DFT results

Calculations on the ruthenium interstitial (Ruᵢ) in hexagonal indium(III) nitride with r²SCAN yield a nearest-neighbor Ru-N distance (charge state +4) of 1.90 angstrom, a nearest-neighbor Ru-N distance (charge state +3) of 1.88 angstrom and a nearest-neighbor Ru-N distance (charge state +2) of 2.30 angstrom.

With scalar-relativistic r²SCAN, we obtain for a single gas-phase pair of neutral Al and Sb atoms (lowest electronic state found, relative to the separate atoms) (remark: not checked against measurements; the basis may hold a barely bound electron too tightly) an interaction energy ΔE_int at 0.4 Å of 2350.8 eV.

Calculations on w-Al₀.₆₇Sc₀.₃₃N:B with B at 4.17% of cation sites (stress-free, one quasi-random Al30Sc16B2N48 cell, uniform polarization reversal through the layered hexagonal structure) with DFT-LDA yield a Psp (half the switching charge along c) of 106.1 μC/cm2.

With DLPNO-CCSD(T)/CBS//B3LYP-D4 plus ωB97M-V/SMD solvation, we obtain for the aqueous oxidation of the Si-H bond of Si(OSiH3)(SiH3)(OH)-H (a cluster model of silicon with oxygen) by H2O2 (3 further explicit waters, etchant at 1 mol/L, multistep oxidation) (remark: this method missed its lab check) a G_rel of the reactant complex (RC) at 25 °C, with the infinitely separated reactants set to zero of 30.9 kJ/mol, a Gibbs free energy change for forming the intermediate adduct from the separated reactants at 25 °C of 72.1 kJ/mol, a second transition-state free energy at 25 °C for oxygen–hydrogen bond formation with hydrogen transfer and cleavage of the Si–H and O–O bonds, referenced to infinitely separated reactants of 112.9 kJ/mol and a Gibbs energy ΔG of the post-reactive complex relative to the reactants at infinite separation (25 °C) of -441.5 kJ/mol.

With r²SCAN on HSE06 geometries, we obtain for a phosphorus atom occupying an oxygen lattice site (P_O) in baddeleyite-type hafnia (charge 0, spin 1/2, on the O site with 3 Hf at a mean 2.08 Å, about C1 symmetry, nucleus: O with 3 Hf at 2.02 to 2.25 Å, 2.63 Å from the atom with the most spin) (remark: this charge is never the stable one) a CQ(¹⁷O) of 0.59 MHz and a spin-up minus spin-down electron count in the atom's Voronoi cell of 0.064 electrons.

Calculations on the Σ17 (410)[001] symmetric tilt grain boundary in CsCl-type RhAl with PBEsol + Landauer transport (remark: the same calculation in r2SCAN missed its lab check on pure metals' clean boundaries) yield an ASR (area-specific resistance) of 1.74 fΩ m², an electron reflection coefficient R (mean) of 45.0 % and a Landauer conductance per unit area of 0.2583 ×10¹⁵ S/m².

Calculations on scission of chemisorbed CH₃CH₂C into adsorbed CH₃CHC and adsorbed H on CsCl-type RuSi(110) with Ru/Si termination with optB88-vdW//rev-vdW-DF2 (remark: the same calculation in rev-vdW-DF2 missed its lab check) yield an activation energy from the adsorbed reactant of 0.45 eV.

With scalar-relativistic LDA, we obtain for a single gas-phase pair of neutral Sb and Ba atoms (lowest electronic state found, relative to the separate atoms) (remark: not checked against measurements) an interaction energy ΔE_int at 1.4 Å of 71.20 eV, an interaction energy ΔE_int at 1.5 Å of 49.64 eV, an interaction energy ΔE_int at 1.6 Å of 34.12 eV, an interaction energy ΔE_int at 1.8 Å of 15.51 eV, an interaction energy ΔE_int at 2 Å of 6.329 eV and an interaction energy ΔE_int at 2.2 Å of 1.478 eV.

With r²SCAN, we obtain for the Σ25 (534)[11-2] symmetric tilt grain boundary in bcc Mo a shortest Mo–Mo interatomic distance of 2.48 angstrom.

With ωB97X-D3(BJ), we obtain for gaseous SiFI3 (name: fluorotriiodosilane) a zero-point vibrational energy of 0.172 eV, a harmonic wavenumber of the lowest-frequency vibration of 73 cm⁻¹ and a highest harmonic frequency of 907 cm⁻¹.

With r²SCAN ΔSCF on r²SCAN+rVV10 geometries, we obtain for a C atom (in C2HF3O2; bonded to 2 O and C, and to Si of the surface) of reacted CF3COOH (inserted into a surface Si-Si bond) on Cl-covered Si(100)-p(2×1) with all dimers doubly occupied (one Cl per dimer Si) (coverage 0.85 per nm²) (remark: not checked against measurements; other products may be lower) a ΔEB(C 1s) relative to C coordinated by 2 O and one C in CF₃COOH gas of -3.32 eV, an initial-state C 1s binding energy shift with respect to C bound to 2 O and another C in gaseous CF₃COOH of -0.23 eV and a relaxation contribution to the C 1s chemical shift, referenced to carbon bonded to 2 O and one C in the free CF₃COOH molecule of -3.09 eV.

With transition-state theory on r²SCAN+rVV10, we obtain for the reaction Mo(CO)6 → Mo(CO)5* + CO* at a full inhibitor layer of pyridine (bound by pyridine → C5H4N* + ½ H2; 4.7 per nm²), less one molecule per cell, on clean W(110) surface (1.48 nm² cell, gas at 10 Pa) (remark: not checked against measurements; from a constrained structure, not a true saddle; other bonds change too; the inhibitors move aside, over an unknown barrier; the top may be a constrained point on the way into the layer; with estimated vibrations) a log10(r_net / s⁻¹) per site at 150 °C, competing reactions neglected of 3.6, a log10(r_net / s⁻¹) per site at 250 °C, competing reactions neglected of 2.5 and a log10(r_net / s⁻¹) per site at 350 °C, competing reactions neglected of 1.7.

Calculations on atomic Br adsorbed on Si-terminated C54-TiSi2(111) with r²SCAN+rVV10//rev-vdW-DF2 (remark: the same calculation in rev-vdW-DF2 missed its lab check on binding energies) yield a harmonic Gibbs free energy of adsorption at 10 Pa and 200 °C of -1.93 eV, a harmonic Gibbs free energy of adsorption at 10 Pa and 300 °C of -1.73 eV and a harmonic Gibbs free energy of adsorption at 10 Pa and 400 °C of -1.53 eV.

With r²SCAN, we obtain for a Ti atom (bonded to 6 N at 2.11 to 2.14 Å; 4.3 Å into the electrode from the electrode's outer plane) in a stack of amorphous Ta₂O₅ capacitor with TiN(001) electrodes and 5.2 excess O atoms per nm² (remark: one small model of the interface) a ground-state atoms-in-molecules (AIM) charge on Ti of 1.82 e.

With RPBE//r²SCAN+rVV10, we obtain for the etch step *ZnF + HCl(g) → *ZnF-Cl + H (on 1 F) (HCl splitting its H-Cl bond) on fluorinated wurtzite ZnO(0001), with 5.6 bridging F per nm² (at a site with one O that starts bonded to Zn at 1.94, Zn at 2.01, Zn at 2.04 and Zn at 2.05 Å, 1.08 nm² cell) (remark: not checked against measurements; other bonds change too; the polar slab has an unscreened field) an energy of the same dissociation (from the separated reactants to its lowest product found, which may be bonded otherwise than in the equation) of -0.66 eV.

Calculations on gaseous Mg(OEt)2⁺ (doublet, cation of: diethoxomagnesium) with ωB97X-D3(BJ) yield a Hirshfeld atomic charge of Mg of 0.94 e, a least positive Hirshfeld charge on one ethoxo ligand of -0.31 e, a most positive Hirshfeld charge on one ethoxo ligand of 0.37 e, an unpaired spin population on magnesium from Hirshfeld analysis of 0.02, a lowest Hirshfeld spin population on one ethoxo ligand of 0.00 and a highest Hirshfeld spin population on one ethoxo ligand of 0.97.

Calculations on YMgTl [P-62m] (r2SCAN structure) with LAK yield a specific Sharvin conductance, (0001) plane of 0.101 ×10¹⁵ S/m², a specific Sharvin conductance, (10-10) plane of 0.0501 ×10¹⁵ S/m², a specific Sharvin conductance, (11-20) plane of 0.0490 ×10¹⁵ S/m² and a specific Sharvin conductance, (10-11) plane of 0.0897 ×10¹⁵ S/m².

Calculations on the gas-phase dissociative electron attachment e⁻ + Mo(NtBu)2(OH) → Mo(NtBu)2⁻ + OH with r²SCAN-D4//ωB97X-D3(BJ) (remark: not checked against measurements) yield a thermochemical reaction threshold ΔE(0 K) of 3.52 eV.

With one-shot HSE06 on r²SCAN+rVV10 orbitals and geometries, we obtain for a freestanding Hf₀.₅Zr₀.₅O₂ membrane with (001) faces and 4 cation layers, derived from the polar oIII polymorph (Pca2_1) (polar axis c, Hf and Zr in alternate planes, 1×2 cell, with 1 × (O²⁻ added on the positive face and O²⁻ taken off on the negative face) per 53 Å² cell) (remark: not checked against measurements; it may have no barrier to the lower form; only metastable) a γ_surf (mean of both faces) of 1.84 J/m2 and an excess energy over the monoclinic bulk crystal (space group P21/c) of 826.9 meV per cation.

Calculations on the gas-phase dissociative ionization e⁻ + Si(SiH3)Cl2 → Si(SiH3)Cl⁺ + Cl + 2 e⁻ with B2GP-PLYP-D3(BJ)//ωB97X-D3(BJ) (remark: not checked against measurements) yield a thermochemical reaction threshold ΔE(0 K) of 11.62 eV.

With r²SCAN+rVV10//rev-vdW-DF2, we obtain for the surface reaction SiHI₃_ads → SiI₃_ads + H_ads on single-crystal Cu(111) (remark: the same calculation in rev-vdW-DF2 missed its lab check; it probably has a faster way to split; no saddle was found on the path; further bonds break past the saddle) a maximum energy along the proposed reaction path, relative to the adsorbed reactant of 0.25 eV and a peak energy of the proposed reaction pathway with respect to the gaseous reactant of -0.90 eV.

Calculations on Al at the Ir/TiN coincidence phase boundary with (111) planes facing each other and N-terminated TiN (one solute atom per 1.02 nm², matched at 16:13 surface cells, rotated by 13.9°, TiN strained by 0.8% and 0.8%) with GGA-PBEsol (remark: the same calculation in r2SCAN missed its lab check; an idealized interface, with no sites tried inside the TiN) yield a Rice-Wang change in work of separation per solute atom, solute on the TiN fracture surface (negative if embrittling) of 0.13 eV.

With DLPNO-CCSD(T)/CBS//B3LYP-D4 plus ωB97M-V/SMD solvation, we obtain for Si–Si bond rupture in aqueous medium with HF₂⁻ as the etching species (silicon represented by the cluster SiH₂(SiH₃)–SiH₃) (3 further explicit waters, etchant at 1 mol/L, associative path) (remark: this method missed its lab check; in ωB97M-V/SMD it lies below a neighboring minimum, so is no barrier from that side) a G(TS3) − ΣG(isolated reactants) for Si–F bond making with H transfer at 25 °C of 116.8 kJ/mol.

With r²SCAN + transition-state theory with r²SCAN vibrations, we obtain for the Ir vacancy at the Si-terminated IrSi(011) surface (MnP structure) (ideal cut, lowest-energy termination) (remark: this method missed its lab check on pure metals' adatoms; the perfect crystal would probably distort at 0 K; a lower path may exist; the crystal distorts easily, so it may depend on the cell) a log10[Dd (cm²/s)] along [100] at T = 300 °C of -18.7.

With binary-encounter-Bethe (BEB) theory on Hartree-Fock orbitals with an ωB97M-V threshold, we obtain for gaseous InBr3(thf) (name: tribromo(tetrahydrofuran)indium) (remark: not checked against measurements) a total electron impact ionisation cross-section at 100 eV of 25.0 Å², a total electron impact ionisation cross-section at 200 eV of 19.7 Å², a total electron impact ionisation cross-section at 500 eV of 11.6 Å² and a total electron impact ionisation cross-section at 1000 eV of 7.05 Å².

With rev-vdW-DF2, we obtain for the reaction SiH3OC(CH3)(CHC(CH3)(O))* → acac* + SiH3* on Rh(111) (acac: acetylacetonate) (remark: this method missed its lab check; the barrier may be far too high, as the path may not begin at the reactant's lowest pose; it probably has a faster way to split; no saddle was found on the path; a reactant or product has no intact minimum; further bonds break past the saddle) a peak energy of the proposed reaction pathway with respect to the gaseous reactant of -0.90 eV.

Calculations on H atom transfer from adsorbed NbH₂ to the Si-terminated NbSi₂(10-12) surface, leaving NbH* with RPBE//rev-vdW-DF2 (remark: the surface itself rearranges) yield an activation energy from the adsorbed reactant of 0.43 eV.

Calculations on ScPtGe [Pnma] (r2SCAN structure, axes b < a < c) with r²SCAN + Boltzmann transport with a constant relaxation time (remark: this method missed its lab check on Hall coefficients for a constant mean free path; so anisotropic that a polycrystal's value can lie far from the mean) yield an initial slope dρ_H/dB of the ordinary Hall resistivity for B ∥ a at 295 K (negative if electron-like) of 7.25 ×10⁻¹⁰ m³/C, an initial slope dρ_H/dB of the ordinary Hall resistivity for B ∥ b at 295 K (negative if electron-like) of 2.30 ×10⁻¹⁰ m³/C, a 295 K low-field ordinary Hall coefficient (B along c, electrons negative, holes positive) of 2.66 ×10⁻¹⁰ m³/C and a direction-averaged ordinary low-field Hall coefficient RH at 295 K (negative for electrons) of 4.07 ×10⁻¹⁰ m³/C.

With rev-vdW-DF2, we obtain for skutterudite iridium triphosphide (remark: not checked against measurements) a harmonic Gibbs free energy of formation at 200 °C from solid Ir and black phosphorus of -0.616 eV/atom, a harmonic Gibbs free energy of formation at 300 °C from solid Ir and black phosphorus of -0.609 eV/atom and a harmonic Gibbs free energy of formation at 400 °C from solid Ir and black phosphorus of -0.601 eV/atom.

With HSE06-D3(BJ)//r²SCAN+rVV10, we obtain for the etch step (*C)3SiH + H(g) → (*C)2SiH2 + *C• (H• breaking the Si-C back bond, from the Si side) on 4H-SiC(0001), with one H on each top Si atom (0.98 nm² cell) (remark: this method missed its lab check on barriers; a lower path may exist; on the hexagonally stacked one of this polytype's two terraces; semilocal DFT tends to lower or remove radicals' barriers) an E_act (adsorbed reactants → TS) of 0.64 eV, a transition-state energy relative to the separated reactants of 0.63 eV, a reverse barrier of 0.10 eV and an Ea,overall (largest value of later-state energy minus earlier-state energy) of 0.64 eV.

With LAK on r²SCAN geometries, we obtain for zinc-blende SiC (3C, F-43m) with 6.25% Sb substitution on the C sublattice (3.0×10²¹ dopants/cm³) (periodic array of neutral dopants, at the undoped r2SCAN lattice, no spin-orbit coupling) (remark: not checked against measurements) a ΔE on doping of the lowest split VBM level of -0.763 eV, a spectral weight w of the lowest-lying state split from the VB edge of 41 %, a shift caused by doping in the second lowest of the levels split from the top of the valence band of 0.672 eV and a spectral weight of the second-lowest VBM-derived level of 54 %.

Calculations on CH₃CH(CH₃)CH₃ on Al-terminated Al₃Ti(110) with r²SCAN+rVV10//rev-vdW-DF2 (remark: the same calculation in rev-vdW-DF2 missed its lab check) yield a ΔE_ads (negative for stable adsorption) of -0.33 eV and a ΔEf [CH₄(g)/H₂(g) reference] of 1.82 eV.